DFT results

Ce6CrSi2S14 [P1] by r²SCAN -> energy above hull (E_hull) 0.0 meV/atom, E_coh per atom 5.30 eV atom⁻¹, volumetric mass density 4.42 g/cm3
hexagonal Cu1 Pt1 Y1 [P6̄m2] by r²SCAN -> real permittivity ε′ at 633 nm 3.3, imaginary part of the dielectric constant at a wavelength of 633 nm 19
trigonal As3 Hf2 Ti1 [P3̄m1] by r²SCAN -> minimum titanium–arsenic bond distance d_min 2.63 Å, minimum hafnium–arsenic bond distance d_min 2.68 Å
monoclinic Ce2 Cs3 Sc1 Te6 [C2/m] by r2SCAN+rVV10 -> max. atomic-sphere spin moment m_s 1.05 Bohr magnetons
orthorhombic Cr1 F5 H8 N2 [Pnma] by r2SCAN+U+rVV10 -> theoretical minimum direct band gap 3.20 eV
monoclinic Cl4 In1 Na1 Sn1 [P2₁/m] by r2SCAN+rVV10 -> ΔH_f -1.32 eV atom⁻¹
cubic Ag6 Al1 Ca12 [Im3̄] by r²SCAN -> imaginary part of the interband dielectric function at 0.5 eV 111, imaginary part of the interband dielectric function at 0.75 eV 61, imaginary part of the interband dielectric function at 1 eV 27, imaginary part of the interband dielectric function at 1.25 eV 16, imaginary part of the interband dielectric function at 1.5 eV 16, imaginary part of the interband dielectric function at 2 eV 9.6
Hf3Zn2 [P4/mmm] by r²SCAN -> unscreened plasma frequency 2.74 eV, Fermi velocity v_F (rms) 3.32 ×10⁵ m/s, resistivity–mean free path product (ρλ) 24.6 ×10⁻¹⁶ Ω m², minimum unscreened plasma frequency 1.25 eV, maximum plasma frequency 3.24 eV, best-axis ρλ 18.4 ×10⁻¹⁶ Ω m²
monoclinic C6 Ta5 Ti1 [C2/m] by r²SCAN -> g(E_F) 0.31 per eV per atom
tetragonal Cd2 F6 Hg1 [P4₂/mnm] by r²SCAN -> average Hg Bader charge 1.36 e, average Cd Bader charge 1.52 e, average F Bader charge -0.73 e
YAgW2O8 [P2/c] by r²SCAN -> energy above hull (E_hull) 24 meV/atom, E_coh per atom 6.25 eV atom⁻¹, volumetric mass density 7.52 g/cm3, spin-orbit-corrected formation energy per atom -2.438 eV atom⁻¹
cubic Ge1 Li1 Pt1 Y1 [F4̄3m] by r²SCAN -> theoretical E_g^dir (with SOC) 0.76 eV